Simulation summary

formula & space group & system & method & result \\
\hline
2H-tungsten(IV) selenide & No. 194 & Re on the W site (Re$_{W}$), 2H polytype, at the measured lattice, charge -1, atom: Re with 6 Se at 2.46 to 2.55 Å and 2 W at 3.01 to 3.02 Å, part of the defect & r2SCAN meta-GGA & net Bader charge on Re in the ground state 0.56 e \\
Mo3Si & Pm-3n & added Re atom, having taken the site of one Si, which it pushed off & r2SCAN meta-GGA & Re Bader charge -0.86 e; atomic magnetic moment of rhenium 0 μ_B; V$_{rel}$ 25.3 Å³; minimum Re-Si distance 2.37 Å; minimum Re-Mo distance 2.64 Å \\
dinickel silicide & No. 62 & Re diffusing by the vacancy mechanism, substitutional on the Ni site, paired with a Ni vacancy, b < a < c setting & r2SCAN meta-GGA & Bader atomic charge of rhenium in the transition-state configuration -0.73 e; μ(Re) at the transition state 0 μ_B; defect relaxation volume in the saddle-point configuration 2.4 Å³; nearest rhenium-silicon distance at the transition state 2.31 Å; nearest rhenium-nickel distance at the transition state 2.54 Å \\
one Re atom on a free-standing trigonal-prismatic (1H) WSe$_{2}$ monolayer missing two adjacent Se atoms from its upper face & - & at its adsorption site for approach from above & r2SCAN+rVV10 & q$_{Bader}$(Re) -0.03 e; Hirshfeld magnetic moment of Re 2.17 μ_B; net spin magnetization 3 μ_B; shortest Re-W distance 2.50 Å; shortest Re-Se distance 2.89 Å \\